DFT results

| formula | system | theory | TS distance between the H and Cl atoms that become bonded [Å] | transition-state interatomic distance of the Si–Cl bond broken in the reaction [Å] | lower bound on ν_imag at the transition state [cm-1] |
|---|---|---|---|---|---|
| α-cristobalite SiO2(101) with 4.9 single Si-OH groups per nm² | reaction O-SiCl3* + H → O-SiCl2* + HCl (ligand's removal by a hydrogen atom; following O-H* + SiCl4 → O-SiCl3* + HCl; the grafted Si is bonded to one O of the surface), 1.63 nm² supercell | r2SCAN+rVV10 | 1.51 | 2.29 | 398 |